DFT results

## Hf1 O4 Zr1 (space group Cmmm), nitrogen interstitial, in the growth that favours it most, with chemical potentials relative to the elements of -1.03 eV for N
r²SCAN with HSE06 band edges results
remark: a lower state may be missing; not checked against measurements
formation energy at the VBM for charge state -3: 14.20 eV
formation energy with the Fermi level at midgap: 4.93 eV

## pristine (101) facet of anatase TiO2, etch step HF(g) → F (on 1 Ti) + H (on 1 O) (HF splitting its H-F bond, starting over Ti and O), 1.16 nm² cell
RPBE//r²SCAN+rVV10 results
remark: not checked against measurements
initial-state adsorption energy E_ads (negative values indicate binding): -0.21 eV
reaction energy referenced to the separated reactants: -0.68 eV

## O vacancy in the vicinity of the a-InGa3Zn2O8/a-Al2O3 interface, 2.6 Å into the amorphous InGa3Zn2O8 from interface 1
HSE06 results
remark: one site in one model; shallow levels aren't counted; includes a wider rearrangement of the stack; a lower structure may be missing
most stable defect charge state with the Fermi energy at the amorphous InGa3Zn2O8 valence-band edge: 2 e
thermodynamically stable charge state for EF at the a-InGa3Zn2O8 CBM: 0.00 e

## elementary step CH2CH* + * → C2H2* + H* on Ru(10-15)
optB88-vdW//rev-vdW-DF2 results
remark: the same calculation in rev-vdW-DF2 missed its lab check
Ea from the adsorbed reactant: 0.30 eV

## non-crystalline InGaZnO4 formed by cooling at 270 kelvin per picosecond, Zn atom (neighbours O at 1.92, 1.98 and 2.00 Å; H at 1.70 Å; nearest metal Zn at 2.82 Å; 1.7 Å from the defect) at interstitial H (charge -1; as H on metal; nearest metals Zn at 1.7 Å, In at 1.8 Å, Ga at 2.5 Å, Zn at 3.3 Å and Zn at 3.3 Å)
HSE06 ΔSCF on r²SCAN geometries results
remark: not checked against measurements; a learned potential made the glass; usually not the lowest form at this charge; without the cell's charged background, about 0.2 eV higher per unit of positive charge
Zn 2p XPS binding energy shift vs. the mean over Zn atoms in the defect-free film: 0.23 eV

## alpha-quartz SiO2 (space group P3221), F on O's site
DD-RSH-CAM results
dNN(F–Si) at q = +1: 1.71 angstrom
magnitude of the F displacement from its lattice site for defect charge +1: 0.13 angstrom
dNN(F–Si) at q = -1: 1.66 angstrom
magnitude of the F displacement from its lattice site for defect charge -1: 1.57 angstrom

## SiO2-on-Si3N4 structure (model no. 2), O atom (bonded to 3 Si at 1.80 to 1.86 Å; 1.8 Å from the defect's centre; 2.1 Å into the amorphous Si3N4 from the interface) at a Si dangling bond (backed by three N) (charge +1; 2.0 Å into the amorphous Si3N4 from the interface) in a stack
HSE06 results
remark: one small model of the interface
q_IAO(O) in the ground state: -0.83 e

## amorphous InGaZnO_x (In/Ga/Zn molar ratio 4/2/3), O atom (bonded to 4 In; 3.93 Å from the defect) at interstitial H (charge +1; as a hydroxyl; nearest metals Zn at 2.4 Å, Zn at 2.5 Å, Ga at 2.6 Å, In at 2.7 Å and In at 2.8 Å)
r²SCAN results
remark: such values missed their lab check; a learned potential made the glass; the sign means little, as η is near 1
¹⁷O NMR quadrupolar coupling parameter C_Q: -2.33 MHz
η (EFG): 0.91

## (Ca, Hf)-codoped w-GaN with Ca on 16.7% and Hf on 16.7% of cation sites, (0001) film at +2% biaxial strain, one quasi-random Ga32Ca8Hf8N48 cell
LDA results
remark: the same calculation in r2SCAN+rVV10 missed its lab check
high-frequency dielectric constant perpendicular to the c axis: 6.34
ion-clamped dielectric constant parallel to c: 6.44

## reaction Al(CH3CH(CH2)CH3)2(CH2CHCH2)* → Al(CH3CH(CH2)CH3)2* + CH2CHCH2* on Al/Rh-terminated RhAl(110)
optB88-vdW//rev-vdW-DF2 results
remark: the same calculation in rev-vdW-DF2 missed its lab check; the barrier may be far too high, as the path may not begin at the reactant's lowest pose; the path may not begin at the reactant's pose; no saddle was found on the path
barrier along the proposed path, relative to the gas-phase reactant: -2.25 eV

## Ca1 In2 (space group P6_3/mmc), r2SCAN structure
LAK results
Sharvin conductance per unit area through the (0001) plane: 0.0670 ×10¹⁵ S/m²
Sharvin conductance per unit area through the (10-10) plane: 0.111 ×10¹⁵ S/m²
Sharvin conductance per unit area through the (11-20) plane: 0.112 ×10¹⁵ S/m²
Sharvin conductance per unit area through the (10-11) plane: 0.104 ×10¹⁵ S/m²

## wurtzite GaN co-doped with Zn on 8.33% of cation sites and O on 8.33% of anion sites, stress-free, one quasi-random Ga44Zn4N44O4 cell, uniform polarization reversal through the layered hexagonal structure
r²SCAN results
remark: not checked against measurements
polarisation switching barrier: 447.1 meV per formula unit
end-point energy difference of the switching path (final minus initial) at fixed dopant arrangement: 0.1 meV per formula unit